First-principles data

When Sr$_{3}$IO$_{6}$ [R$\bar{3}$] is calculated with HSE06 hybrid DFT, the calculated E$_{gap}$ is 1.90 eV. We ran r²SCAN+rVV10 on C$_{7}$H$_{10}$N$_{6}$O$_{8}$S [P$\bar{1}$] and found that its EFG V$_{zz}$ (S) is 21.3 ×10²¹ V/m², its (V$_{xx}$ − V$_{yy}$)/V$_{zz}$ at the S site is 0.52, its S quadrupolar coupling constant C$_{Q}$ (absolute value) is 35.8 MHz and its highest S NQR frequency is 18.7 MHz. When Ag3SiF7 [Cm] is calculated with r²SCAN shifted to the HSE06 gap, the refractive index at 589 nm normal to the bc plane is 1.63, the index of refraction for b-polarized light (589 nm) is 1.68 and the RI at 589 nm (along c) is 1.72. When TiNbGa$_{2}$ [Amm2] is calculated with r2SCAN meta-GGA, the mean atoms-in-molecules (AIM) charge on Ti is 1.27 e, the mean atoms-in-molecules (AIM) charge on Nb is 0.76 e and the mean atoms-in-molecules (AIM) charge on Ga is -1.01 e. When PaTeClO$_{6}$ [Imma] is calculated with r2SCAN meta-GGA, the energy above the ground-state hull is 90 meV/atom, the cohesive energy E$_{c}$ is 4.86 eV atom⁻¹, the mass per unit volume is 4.98 g/cm^3 and the E$_{form}$ (SOC) is -1.860 eV atom⁻¹. When Mg$_{7}$Pt$_{2}$Au$_{2}$ [Imm2] is calculated with r2SCAN meta-GGA, the mean atoms-in-molecules (AIM) charge on Mg is 1.55 e, the mean atoms-in-molecules (AIM) charge on Pt is -3.29 e and the mean atoms-in-molecules (AIM) charge on Au is -2.15 e. When NiPtHfO6 [P42nm] is calculated with r²SCAN+U, the stiffness coefficient c$_{11}$ is 201 GPa, the stiffness coefficient c$_{12}$ is 146 GPa, the stiffness coefficient c$_{13}$ is 133 GPa, the stiffness coefficient c$_{33}$ is 331 GPa, the stiffness coefficient c$_{44}$ is 81.6 GPa and the stiffness coefficient c$_{66}$ is 161 GPa. We ran r2SCAN meta-GGA on GdPtF$_{7}$ [P2$_{1}$/c] and found that its EFG V$_{zz}$ (Gd) is -10.5 ×10²¹ V/m², its (V$_{xx}$ − V$_{yy}$)/V$_{zz}$ at the Gd site is 0.23, its Gd quadrupolar coupling constant C$_{Q}$ (absolute value) is 324 MHz and its highest Gd NQR frequency is 163 MHz. When Y$_{4}$RhIn [F$\bar{4}$3m] is calculated with r2SCAN meta-GGA, the unscreened plasma energy of the conduction electrons is 1.14 eV, the first (lowest) plasmon energy is 12.20 eV, the solar absorptance of an opaque sample is 44 %, the light transmittance τ$_{v}$ of a 10 nm layer is 23 % and the average interband ε₂ between 800 and 2500 nm is 40. When VK2RbBr6 [R3] is calculated with r²SCAN+U+rVV10, the on-site magnetic moment m_V is 1.86 μ_B. We ran r2SCAN meta-GGA on Zr$_{2}$MnAu [P4/mmm] and found that its mean atoms-in-molecules (AIM) charge on Zr is 1.10 e, its mean atoms-in-molecules (AIM) charge on Mn is -0.78 e and its mean atoms-in-molecules (AIM) charge on Au is -1.42 e. When YAu11Ga [C2/m] is calculated with r2SCAN meta-GGA, the L* is 83, the a* is 2, the CIELAB yellow-blue coordinate b* is 12 and the C* is 12. When Ca2Au5Ga4 [Fmmm] is calculated with r2SCAN meta-GGA, the mean atomic volume is 20.7 A^3/atom. We ran r2SCAN meta-GGA on Ru$_{3}$Rh$_{2}$Pt [C2/m] and found that its distance between nearest ruthenium atoms is 2.62 Å, its shortest Ru–Rh bond length is 2.66 Å, its distance between nearest rhodium atoms is 2.67 Å and its shortest Rh–Pt bond length is 2.69 Å. We ran r2SCAN meta-GGA on HfNb$_{2}$Mn [Immm] and found that its net magnetic moment μ is 0.00 μ_B/atom. When LaYSc$_{6}$ [P$\bar{6}$m2] is calculated with r2SCAN meta-GGA, the mean atomic volume is 27.5 A^3/atom. When scheelite-type potassium periodate is calculated with r2SCAN meta-GGA, the mean atoms-in-molecules (AIM) charge on K is 0.90 e, the mean atoms-in-molecules (AIM) charge on I is 3.40 e and the mean atoms-in-molecules (AIM) charge on O is -1.08 e. We ran r2SCAN meta-GGA on CrFe$_{2}$Ru [P4/mmm] and found that its intensity reflection coefficient at 450 nm is 65 %, its intensity reflection coefficient at 550 nm is 62 %, its intensity reflection coefficient at 633 nm is 64 % and its intensity reflection coefficient at 650 nm is 64 %. When CaSb$_{3}$ [C2/m] is calculated with r²SCAN+rVV10, the number of electrons in occupied 5s states per Sb atom is 1.8, the occupied Sb 5s band center relative to the Fermi level is -9.34 eV, the number of electrons in occupied 5p states per Sb atom is 3.6 and the occupied Sb 5p band center relative to the Fermi level is -2.91 eV. When CoPdAl$_{2}$ [P4/mmm] is calculated with r2SCAN meta-GGA, the wavelength of the reflectance dip is 520 nm and the reflectance at the local minimum of the reflection spectrum is 34 %. We ran r2SCAN meta-GGA on HfIr$_{4}$Zn$_{2}$Ga [P4/mmm] and found that its mean atoms-in-molecules (AIM) charge on Hf is 1.85 e, its mean atoms-in-molecules (AIM) charge on Ir is -0.95 e, its mean atoms-in-molecules (AIM) charge on Zn is 0.57 e and its mean atoms-in-molecules (AIM) charge on Ga is 0.83 e. When SrYGa$_{2}$ [P4/mmm] is calculated with r2SCAN meta-GGA, the intensity reflection coefficient at 450 nm is 60 %, the intensity reflection coefficient at 550 nm is 62 %, the intensity reflection coefficient at 633 nm is 59 % and the intensity reflection coefficient at 650 nm is 59 %. We ran r2SCAN meta-GGA on VMoNi [P4/nmm] and found that its interband contribution to ε$_{2}$ at 3 eV is 25 and its interband contribution to ε$_{2}$ at 5 eV is 12. When TlSb$_{3}$F$_{18}$ [P$\bar{3}$] is calculated with r²SCAN+rVV10, the calculated smallest same-k valence-to-conduction gap with SOC is 3.49 eV. When Rb3Ca2NpS6 [C2/m] is calculated with r²SCAN+rVV10 shifted to the HSE06 gap, the principal refractive index at 589 nm (axis nearly normal to the ab plane) is 2.22, the RI at 589 nm (vibration direction 4° from a) is 2.37 and the index of refraction for b-polarized light (589 nm) is 2.47. We ran r²SCAN+rVV10 on Bi$_{2}$SbAs [R$\bar{3}$m] and found that its N(E$_{F}$) including spin-orbit coupling is 0.15 per eV per atom. When KTlSr2Br6 [R3] is calculated with r²SCAN+rVV10, the electron effective mass is 0.97 mₑ. When La$_{3}$Ni$_{3}$Zn [Cmcm] is calculated with r2SCAN meta-GGA, the unscreened plasma energy of the conduction electrons is 2.75 eV, the minimum unscreened plasma energy over polarizations is 2.32 eV, the first (lowest) plasmon energy is 12.17 eV, the negative of the ratio of the real to the imaginary part of the permittivity at 633 nm is 0.06, the solar absorptance of an opaque sample is 38 % and the light transmittance τ$_{v}$ of a 10 nm layer is 20 %. We ran r2SCAN meta-GGA on Pt$_{2}$CuZn$_{5}$ [I4/mmm] and found that its EFG V$_{zz}$ (Cu) is -4.13 ×10²¹ V/m², its (V$_{xx}$ − V$_{yy}$)/V$_{zz}$ at the Cu site is 0.00, its Cu quadrupolar coupling constant C$_{Q}$ (absolute value) is 21.9 MHz and its highest Cu NQR frequency is 11.0 MHz. When C$_{2}$H$_{6}$TeSBr$_{4}$ [P$\bar{1}$] is calculated with r²SCAN+rVV10, the density of states effective mass for electrons is 0.99 mₑ, the electron effective density of states (Nc) at 300 K is 2.5e+19 per cm³, the energy of the next conduction band above the lowest one is 0.08 eV, the m$_{h}$ is 2.1 mₑ, the m$_{h}$* (DOS) is 3.7 mₑ and the effective density of states for holes at T = 300 K is 1.8e+20 per cm³. When BaTa$_{2}$Nb$_{2}$O$_{6}$ [P4/mmm] is calculated with r2SCAN meta-GGA, the real part of the dielectric function at 633 nm is 8.9 and the imaginary part of the dielectric constant at a wavelength of 633 nm is 8.5. When CuGa2Se3I [Cm] is calculated with r²SCAN+rVV10 shifted to the HSE06 gap, the refractive index n (λ → ∞) is 2.63, the high-frequency dielectric constant ε$_{∞}$ is 6.92, the real refractive index (589 nm) is 2.97, the Δn (long-wavelength limit) is 0.093, the 589 nm birefringence is 0.155 and the threshold energy for direct absorption of 1 per micrometer is 1.97 eV.